{"formula": "C15 ZrCo2", "sg": "Fd-3m", "xc": "TM", "near-Fermi-level density of states (DOS, window half-width ≈ 0.2 eV) [states/eV per atom]": 1.264}
{"formula": "CuIr₂Nb", "sg": "I4/mmm", "xc": "TM", "near-Fermi-level density of states (DOS, window half-width ≈ 0.2 eV) [states/eV per atom]": 0.569, "mean Fermi velocity ⟨v_F⟩ [10⁵ m/s]": 5.041}
{"formula": "GaTi₂", "sg": "P6̄2m", "xc": "DFT-PBEsol", "near-Fermi-level density of states (DOS, window half-width ≈ 0.2 eV) [states/eV per atom]": 0.784, "ħω_p (directional average) [eV]": 2.592, "basal-plane Drude plasma energy ħω_p [eV]": 2.736, "Drude plasma energy ħω_p along the c axis [eV]": 2.277, "direction-averaged resistivity scaling figure of merit (ρ_0λ) [10⁻¹⁶ Ω m²]": 19.80, "basal-plane ρλ [10⁻¹⁶ Ω m²]": 19.89}
{"formula": "Ag₂Pt₃Mg", "sg": "P3̄m1", "xc": "SCAN", "near-Fermi-level density of states (DOS, window half-width ≈ 0.2 eV) [states/eV per atom]": 0.323}
{"formula": "Co₂LaSiGe", "sg": "I4mm", "xc": "DFT-HSE06", "near-Fermi-level density of states (DOS, window half-width ≈ 0.2 eV) [states/eV per atom]": 0.265}
{"formula": "Ag₄PdSr", "sg": "P6̄m2", "case": "(101̄0) biaxial strain, ε = -3%", "xc": "DFT (LDA)", "near-Fermi-level density of states (DOS, window half-width ≈ 0.2 eV) [states/eV per atom]": 0.282}
{"formula": "CrZrN", "sg": "P4/nmm", "xc": "DFT-PBEsol", "near-Fermi-level density of states (DOS, window half-width ≈ 0.2 eV) [states/eV per atom]": 0.576}
{"formula": "Nb₃ZrCN₃", "sg": "Amm2", "xc": "DFT-HSE06", "near-Fermi-level density of states (DOS, window half-width ≈ 0.2 eV) [states/eV per atom]": 0.232}
{"formula": "Ni₂YLa₂", "sg": "Cmmm", "xc": "DFT-HSE06", "near-Fermi-level density of states (DOS, window half-width ≈ 0.2 eV) [states/eV per atom]": 0.541}
{"formula": "Zn4Si", "sg": "Cmmm", "xc": "r2SCAN+SOC", "near-Fermi-level density of states (DOS, window half-width ≈ 0.2 eV) [states/eV per atom]": 0.278}
{"formula": "ZnAgAu₂Sc₂Mg₂", "sg": "P4̄m2", "xc": "DFT-HSE06", "near-Fermi-level density of states (DOS, window half-width ≈ 0.2 eV) [states/eV per atom]": 0.462}
{"formula": "CuCd₅", "sg": "P4/mmm", "xc": "rVV10", "near-Fermi-level density of states (DOS, window half-width ≈ 0.2 eV) [states/eV per atom]": 0.380}